Within HSE06, interstitial H near the interface of pseudomorphic Al0.5Ga0.5N on GaN(0001) (2.7 Å into the GaN from interface 1, the Ga face, (0001), of GaN against Al0.5Ga0.5N, bonded to 1 N at charge +1, bonded to 3 Ga at charge -1) (remark: one site in one model; its depth differs with its charge; this method missed its lab check; includes rebonding) is found to have a mass-weighted distortion ΔQ (+1/-1) of 7.6 amu^½ Å.

Within harmonic transition-state theory on rev-vdW-DF2, the reaction Ni(EtCp)2* → Ni(cyclo[C(CHCH3)CHCHCHCH])(EtCp)* + H* on Al-terminated NiAl(100) (remark: this method missed its lab check on barriers; a bond is so stretched that an adsorbate may be little more than its pieces) is found to have a log10 of the backward rate constant in site⁻¹ s⁻¹ at 300 °C and unit coverages of -21.4.

An O atom (bonded to 2 In and 2 Zn; 4.00 Å from the defect) at interstitial H (charge -1; as H on metal; nearest metals Zn at 1.6 Å, In at 1.9 Å, Zn at 2.1 Å, Zn at 2.6 Å and Zn at 3.2 Å) in amorphous ternary oxide containing indium and zinc in a mole ratio of 1 to 2 was studied in r2SCAN (remark: such values missed their lab check; a learned potential made the glass; usually not the lowest form at this charge), where its ¹⁷O QCC (C_Q) equals 2.04 MHz and its quadrupolar asymmetry parameter η_Q equals 0.63.

Within RPBE//rev-vdW-DF2, the surface reaction RuCl4* → RuCl3* + Cl* on CsCl-type RuSi (110), Ru/Si-terminated, carrying 12.3 H per nm² beforehand (slab area 0.97 × 10⁻¹⁴ cm² per cell) (remark: the saddle has no imaginary mode on a rigid slab; the layer rearranges into a higher form than its reference, and a lower one may exist; the top lies below the separated reactants or products) is found to have a transition-state energy referenced to the vapour-phase reactant of -0.02 eV and an E_TS(covered) − E_TS(clean), both relative to the gas phase of 1.99 eV.

Within HSE06, a Si vacancy with added 3 H near the interface of amorphous SiO2 on amorphous InGaZnO4 (a-SiO2 side of interface 1, d = 1.8 Å) (remark: one site in one model; this method missed its lab check) is found to have an isotropic part of the 17O hyperfine tensor at the atom with the largest spin, charge state +2 of -54.4 MHz.

Si interstitial migration in TaB2 (tantalum boride) (P6/mmm) was studied in RPBE on r2SCAN geometries (remark: not checked against measurements), where its E_int − E_min, with E_int for the true interstitial and E_min for the lowest-energy form, on a host site equals 3.07 eV.

Within transition-state theory on r2SCAN+rVV10, the reaction AsH2C(CH3)3(g) → AsHC(CH3)3* + H* (dissociative adsorption; AsHC(CH3)3 goes to the Ge atom and H to the Sn atom) at the two atoms of one dimer (bare Ge and bare Sn) on unpassivated, adsorbate-free Ge(001) surface, 2×1 (slab model with a 2.56 nm² lateral cell) (remark: this method missed its lab check on barriers) is found to have a log10 of the rate constant in s⁻¹ from the adsorbed state at 300 °C of 5.4, a log10 of the rate constant in s⁻¹ from the adsorbed state at 400 °C of 6.4 and a log10 of the rate constant in s⁻¹ from the adsorbed state at 500 °C of 7.3.

the gas-phase protolysis YCp3 + HCOOH → Y(HCOO)Cp2 + CpH was studied in transition-state theory with Eckart tunneling on PW6B95-D3(BJ)//ωB97X-D3(BJ) (remark: the same calculation in ωB97M-V missed its lab check on rates; overstated, as the saddle lies below the reactants), where its log₁₀[k_∞(100 °C)/(cm³ molec⁻¹ s⁻¹)] equals -11.5, its log₁₀[k_∞(200 °C)/(cm³ molec⁻¹ s⁻¹)] equals -12.1, its log₁₀[k_∞(300 °C)/(cm³ molec⁻¹ s⁻¹)] equals -12.4 and its log₁₀[k_∞(400 °C)/(cm³ molec⁻¹ s⁻¹)] equals -12.7.

Zn adatom on free-standing 1L 1H-WSe2 with a WSe6 nanopore (one W and all six Se bonded to it absent) (at its adsorption site) was studied in r2SCAN+rVV10 (remark: this method missed its lab check), where its vertical distance from the sheet midplane equals 0.00 Å.

The Y–vacancy complex (Y_Al–V_N) in wurtzite AlN (P63mc) (charge 0, spin 1/2, about Cs symmetry, nucleus: Al with 3 N at 1.86 to 1.93 Å, 2.98 Å from the atom with the most spin, mean of 2 alike) was studied in DD-PBE0 on HSE06 geometries (remark: the isotropic part lacks core polarization), where its isotropic hyperfine parameter a for ²⁷Al equals 29.6 MHz and its ²⁷Al anisotropic hyperfine constant b (A∥ = a + 2b) equals 6.22 MHz.

The Zr–O complex (Zr_Hf–O_i) in HfO2 (hafnium oxide) (Pca21) (charge -1, spin 1/2, about C1 symmetry, nucleus: Hf with 8 O at 2.02 to 2.88 Å, 2.88 Å from the atom with the most spin) was studied in r2SCAN on HSE06 geometries (remark: this charge is never the stable one; the electron may be partly the host's own; the isotropic part lacks core polarization), where its ¹⁷⁷Hf Fermi contact hyperfine interaction equals -6.34 MHz and its dipolar ¹⁷⁷Hf hyperfine coupling constant T (A∥ = a_iso + 2T) equals -0.29 MHz.

The recoil ejection of Mo from the surface of surface obtained by adding 5.1 F atoms per nm² to bare Mo(100) (kick along the outward normal to Mo, 9 Mo-Mo and 1 Mo-F bonds to the surface, 1.48 Å below the highest atom, 0.79 nm² cell at 0 K) was studied in r2SCAN, where its mean length of its Mo–Mo bonds with the surface prior to the kick equals 2.91 Å, its length of the Mo-F bond anchoring it to the surface prior to recoil equals 2.14 Å, its net Bader charge of the kicked molybdenum atom prior to recoil equals 0.24 e, its mean partial charge from Bader analysis on the fluorine attached to it before momentum transfer equals -0.69 e and its mean partial charge from Bader analysis on the molybdenum attached to it before momentum transfer equals 0.14 e.